Computed values

Formula & Space group & Case & Functional & Remark & Electron effective mass [electron masses] \\
\hline
trigonal MgCd₂ZnSe₄ & P3m1, #156 & - & vdW-DF3-opt1 & - & 0.09 \\
HfMo2O8 & P-3m1 & sheet, 1 layer & LAK & - & 0.73 \\
ZnInAsTe & R3m & - & r²SCAN+rVV10 & - & 0.05 \\
monoclinic AlGaSSe₂ & Cc, #9 & - & DFT (PBEsol) & doubtful: it relaxed to a cell whose proportions differ from the given one's by over 8% & 0.19 \\
tetragonal NbVO₅ & P4/nmm, #129 & - & DFT-LDA & doubtful & 0.91 \\
tetragonal Na₃SbO₄ & P4₁22, #91 & - & HISS & - & 0.42 \\
AsSeCl & P21/m & - & MS2 & - & 0.54 \\
RbScTe2 & P63/mmc & - & GAM & - & 0.72 \\
triclinic Li₆P₂Te₃Se₅ & P1, #1 & - & DFT (r2SCAN) & doubtful & 1.03 \\
Pb6STe5 & P-3m1 & - & DFT (PBEsol) & doubtful & 0.12 \\
WMoTe4 & Cmm2 & sheet, 2 layers & hybrid DFT (HSE06) & - & 0.38 \\
MgGeF4 & P1 & - & rVV10 & doubtful & 1.79 \\
orthorhombic Ba₃SrMg₂S₄Br₄ & Amm2, #38 & - & DFT (r2SCAN) & - & 0.75 \\
monoclinic Cu₄CoSn₂S₇ & C2, #5 & - & hybrid DFT (HSE06) & not the ground state & 0.17 \\
monoclinic Ag₄Zn₂TiGeSe₈ & C2, #5 & - & DFT (r2SCAN) & - & 0.22 \\
Nb4Co4Si3Ge & P-43m & - & HSEsol & - & 0.24 \\
triclinic Ga₄Al₂PSb₂As₃ & P1, #1 & - & DFT (PBEsol) & - & 0.07 \\
monoclinic ScSbS₃ & P2₁/m, #11 & free-standing 2D crystal, layer number N = 1 & EV93 & - & 0.66 \\
Sr5N2S2 & C2/m & - & GLLB-SC & - & 0.36 \\
trigonal CsYMnBr₆ & P312, #149 & - & r²SCAN+rVV10 & doubtful & 2.76 \\
trigonal ordered Hg₀.₂₅Zn₀.₇₅Se & P3m1, #156 & - & DFT (PBEsol) & doubtful: the gap is so narrow that the bands may be inverted & 0.04 \\
orthorhombic In₃P₂As & Pmm2, #25 & - & DFT (r2SCAN) & - & 0.05 \\
monoclinic ordered AlP₀.₆As₀.₄ & C2, #5 & - & hybrid DFT (HSE06) & doubtful & 0.31 \\
monoclinic La₂AgP₂O & C2/m, #12 & - & DFT (r2SCAN) & - & 0.35 \\